Computed values

Formula	Case	Functional	Remark	Result
methylated amorphous SiO₂ as a model for SiOCH, with 2.8 Si–CH₃ nm⁻² and 1.4 OH nm⁻²	bis(2,4-dimethylpentadienyl)ruthenium adsorbed on a full inhibitor layer of (dimethylamino)trimethylsilane (bound by SiMe3(NMe2) + H* → SiC3H9* + C2H7N; 0.7 per nm²), 1.45 nm² slab cell, gas phase at 10 Pa	transition-state theory on ωB97M-V//r2SCAN+rVV10	not checked against measurements; one patch of a glass that a learned potential made; the slab may have a lower form; with estimated vibrations	log10 of the equilibrium fractional coverage by the intact molecule, ignoring reactions (250 °C) -8.7
amorphous TiO2 with 4.1 OH per nm²	HfCl4 adsorbed on a full inhibitor layer of 3-hexyne (bound by hexyne + H* → C6H11*; 2.7 per nm²), 1.46 nm² cell, gas at 10 Pa	transition-state theory on HSE06-D3(BJ)//r2SCAN+rVV10	not checked against measurements; one patch of a glass that a learned potential made; with estimated vibrations	log10 of the equilibrium fractional coverage by the intact molecule, ignoring reactions (250 °C) 0.0
NH₂/NH-terminated amorphous Si₃N₄ (4.3 NH₂/nm², 4.3 NH/nm²)	MoOF4 adsorbed on a full inhibitor layer of acetylacetone (enol) (bound by Hacac + NH2* → C5H7O2* + NH3; 3.4 per nm²), less one molecule per cell,, 1.16 nm² slab cell, gas phase at 10 Pa	transition-state theory on rev-vdW-DF2//r2SCAN+rVV10	not checked against measurements; one patch of a glass that a learned potential made; the slab has a lower form; with estimated vibrations	log10 of the equilibrium fractional coverage by the intact molecule, ignoring reactions (400 °C) -5.6
amorphous HfO₂ with 6.7 OH per 100 Å² of surface	(cyclopentadienyl)tris(dimethylamido)hafnium adsorbed on a full inhibitor layer of methanesulfonic acid (bound by MeSO3H + OH* → CH3SO3* + H2O; 4.2 per nm²), less one molecule per cell,, 1.19 nm² slab cell, gas phase at 10 Pa	transition-state theory on r2SCAN+rVV10	not checked against measurements; one patch of a glass that a learned potential made; the reference layer relaxed to a lower form; with estimated vibrations	log10 of the equilibrium fractional coverage by the intact molecule, ignoring reactions (250 °C) -7.2
clean (100)-oriented TiN surface	bis(ethylbenzene)molybdenum adsorbed on a full inhibitor layer of butylphosphonic acid (bound by BuPO3H2 → PC4H10O3* + ½ H2; 5.6 per nm²), 1.78 nm² slab cell, gas phase at 10 Pa	transition-state theory on optB88-vdW//r2SCAN+rVV10	not checked against measurements; with estimated vibrations	log10 of the equilibrium fractional coverage by the intact molecule, ignoring reactions (250 °C) -8.4
Cu2O(100) with 5.6 bridging OH per nm² (a model of copper's native oxide)	WCl5 adsorbed, 1.43 nm² cell, gas at 10 Pa	transition-state theory on HSE06-D3(BJ)//r2SCAN+rVV10	not checked against measurements; a lower, reacted state exists; an electron probably moves on adsorption; includes a rearrangement of the surface; its electronic state is in doubt	log10 of the equilibrium fractional coverage by the intact molecule, ignoring reactions (250 °C) 0.0
clean (110) facet of W	MoCl5 adsorbed on a full inhibitor layer of acetylacetone (enol) (bound by Hacac → C5H7O2* + ½ H2; 2.7 per nm²), 1.48 nm² slab cell, gas phase at 10 Pa	transition-state theory on r2SCAN+rVV10	not checked against measurements; the inhibitors move aside, over an unknown barrier; with estimated vibrations	log10 of the equilibrium fractional coverage by the intact molecule, ignoring reactions (400 °C) -2.5
amorphous Al₂O₃ with 7.2 OH per 100 Å² of surface	pyrrole adsorbed, 1.11 nm² slab cell, gas phase at 10 Pa	transition-state theory on rev-vdW-DF2//r2SCAN+rVV10	not checked against measurements; includes a surface proton's move; one patch of a glass that a learned potential made; the slab has a lower form	log10 of the equilibrium fractional coverage by the intact molecule, ignoring reactions (250 °C) -4.6
bare Ru(0001)	RuO4 adsorbed on a full inhibitor layer of C6H6 (bound by C6H6 → C6H6*; 2.5 per nm²), less one molecule per cell,, 1.57 nm² cell, gas at 10 Pa	transition-state theory on optB88-vdW//r2SCAN+rVV10	not checked against measurements; with estimated vibrations	log10 of the equilibrium fractional coverage by the intact molecule, ignoring reactions (250 °C) 0.0
hydroxylated m-ZrO₂(-111), bridging OH coverage 4.5 nm⁻²	bis(ethylcyclopentadienyl)ruthenium adsorbed on a full inhibitor layer of 3-hexyne (bound by hexyne + H* → C6H11*; 3.0 per nm²), 1.33 nm² slab cell, gas phase at 10 Pa	transition-state theory on HSE06-D3(BJ)//r2SCAN+rVV10	not checked against measurements; with estimated vibrations	log10 of the equilibrium fractional coverage by the intact molecule, ignoring reactions (250 °C) -8.5
bare Cu(111)	MoO2Cl2 adsorbed on a full inhibitor layer of 3-hexyne (bound by hexyne → C6H9* + ½ H2; 2.7 per nm²), less one molecule per cell,, 1.48 nm² cell, gas at 10 Pa	transition-state theory on r2SCAN+rVV10	not checked against measurements; with estimated vibrations	log10 of the equilibrium fractional coverage by the intact molecule, ignoring reactions (400 °C) -1.0